DFT results

Crystal, Space group, System, Theory, Remark, Defect formation energy [eV]
AlIn6As4Sb3, R3m, "neutral missing indium atom (site 1 of 6), 42-atom host supercell, chemical potentials taken from the elemental phases", MACE-MPA-0 (machine-learned potential), -, 1.18
AlFe4Si3, P4/mmm, "neutral missing aluminum atom, 32-atom host supercell, chemical potentials taken from the elemental phases", PBEsol, -, 2.78
Ti2NbCo2Al3, Pmm2, "neutral N interstitial, 32-atom cell, from the pure elements", r2SCAN+rVV10, doubtful: it includes the strain energy of another functional's geometry, -2.37
SnZr2, I4/mcm, "neutral boron interstitial, 24-atom supercell, Zr-rich conditions", PET-MAD-S 1.6 (machine-learned potential), -, 0.57